{"formula": "Cl9 Mg2 Rb3 Sr1", "sg": "P-3m1", "xc": "r²SCAN+rVV10", "mean electron effective mass [m_e]": 0.40}
{"formula": "Ho1 I6 In1 Tl2", "sg": "R3", "xc": "r²SCAN+rVV10", "mean electron effective mass [m_e]": 1.60}
{"formula": "Ce1 Li3 Sb2", "sg": "P-3m1", "xc": "DFT (r2SCAN)", "mean electron effective mass [m_e]": 0.41}
{"formula": "Br8 Cs1 Mn2 Sn1", "sg": "P-3", "xc": "r²SCAN+U+rVV10", "mean electron effective mass [m_e]": 0.39}
{"formula": "Cd1 O6 Si1 Te1", "sg": "P-31c", "xc": "DFT (r2SCAN)", "mean electron effective mass [m_e]": 0.35}
{"formula": "Cs1 O3 Se1 Tl1", "sg": "P-3m1", "xc": "DFT (r2SCAN)", "mean electron effective mass [m_e]": 0.55}
{"formula": "ScIn3F6", "sg": "I4/m", "xc": "DFT (r2SCAN)", "mean electron effective mass [m_e]": 0.49}
{"formula": "Ag3InTiSe4", "sg": "P-43m", "xc": "r²SCAN+rVV10", "mean electron effective mass [m_e]": 1.20}